Computed values

| Formula | System | Theory | Remark | Result |
|---|---|---|---|---|
| freestanding HfO2 membrane with (111) faces and 5 cation layers, derived from the monoclinic P21/c polymorph | +3% in-plane biaxial strain, unpassivated | LDA on r2SCAN+rVV10 geometries | not checked against measurements | surface formation energy (mean of both faces, relative to the equally strained crystal) 1.7 J m-2; energy relative to the unstrained bulk monoclinic (P21/c) phase 646.5 meV per cation; total energy of the uncleaved crystal at matching strain relative to that of undeformed monoclinic bulk (space group P21/c) 89.7 meV per cation; absolute value of the vacuum-level discontinuity across the film 0.00 eV |
| a free-standing (111) film of 5 cation layers cut from monoclinic (P21/c) ZrO2 | with 4 H2O taken up on each face per 49 Å² cell | one-shot HSE06 on r2SCAN+rVV10 orbitals and geometries | the same calculation in r2SCAN+rVV10 missed its lab check | surface formation energy (mean of both faces, relative to the crystal and free H2O at 0 K) -0.1 J m-2; reaction energy per H2O taken up by the bare film (negative if exothermic) -1.012 eV |
| unsupported 8-cation-layer (101) slab cleaved from ferroelectric o-Hf0.5Zr0.5O2 (Pca21) | c as the polar axis, Hf and Zr alternating plane by plane, 37 Å² slab cell carrying 1 added F⁻ on its positive face and the same number of added H⁺ on its negative face | HSE06 on r2SCAN+rVV10 geometries | not checked against measurements | surface formation energy (mean of both faces, relative to the crystal and free HF at 0 K) 1.1 J m-2; E_rel w.r.t. monoclinic P21/c bulk and HF(g) at 0 K 378.0 meV per cation; parent-crystal ΔE vs. bulk monoclinic (P21/c) 66.5 meV per cation; ΔE_rxn per pair of charges added to the faces (clean-slab reference, HF consumed, exothermic if negative) -3.266 eV |